NaLiGa8 [C2/m] was studied in r²SCAN, where its unit cell dimension a equals 11.88 angstrom, its unit-cell edge length b equals 4.164 angstrom and its lattice constant c equals 8.220 angstrom.
Sb2SeSTe [P2/m] was studied in PBE+D3(BJ), where its maximum phonon frequency at Γ (simulation cell) equals 235.0 1/cm, its ΔE$_{mix}$ vs. R$\bar{3}$m Sb$_2$Se$_2$Te and R$\bar{3}$m Sb$_2$S$_2$Te equals 0.536 meV atom⁻¹, its harmonic mean of the directional hole effective masses equals 0.177 m_e, its G$_{Hill}$ equals 24.25 GPa, its Hill Young's modulus E$_H$ equals 59.90 GPa and its Poisson's ratio ν$_H$ in the Hill approximation equals 0.235.